(101̄0)-oriented rhombohedral ThSrCl₆ surface (R3̄), 5.9 Å thick by DFT-PBEsol -> mean NN distance 2.691 Å, separation of the film's two opposite outermost atomic planes 4.329 Å, shortest nearest-neighbor distance 2.641 Å
hexagonal Ni₂PTe₂ (P6₃/mmc) by rVV10 -> electronic density of states near the Fermi level (within about 0.4 eV) 0.635 states/eV per atom
monoclinic Hg₄BeMgS₆ (Cm) by DFT (LDA) -> effective mass of electrons 0.09 mₑ
monoclinic gallium sesquioxide, substitutional Ni impurity at the Ga site (Ni_Ga) (6-fold site), 8.33% Ni substitution by HISS -> calculated ε(lowest unoccupied) − ε(highest occupied) 3.318 eV, total spin magnetic moment of the cell 1 μB, highest spin moment of any atom 0.889 μB
orthorhombic CuYBaSe₃ (Cmcm) by hybrid DFT (HSE06) -> calculated largest E_g near the Fermi energy 1.836 eV, calculated ε(lowest unoccupied) − ε(highest occupied) 1.836 eV
orthorhombic cerium gallate (Pnma) by PBEsol+SOC -> electronic density of states near the Fermi level (within about 0.4 eV) 1.285 states/eV per atom, highest spin moment of any atom 0.916 μB, maximum magnitude of the site-projected orbital moment 0.921 μB
Cd2HgSe2Te (P3m1), (11-20) surface, 4.4 Å film by DFT-PBEsol -> electron affinity (EA) 3.76 eV
(110)-oriented tetragonal Mn₃Nb₂Ti surface (P4/mmm), 8.5 Å thick by DFT (r2SCAN) (remark: doubtful) -> work function φ 4.54 eV